First-principles data

lithium rhodium sulfide (LiRhS4) [P21/c, no. 14] was studied in DFT-HSE06, where its calculated smallest valence-to-conduction band separation at the same k-point equals 1.41 eV, its calculated band gap including spin-orbit coupling equals 0.52 eV and its calculated minimum direct band gap with spin-orbit coupling equals 1.42 eV.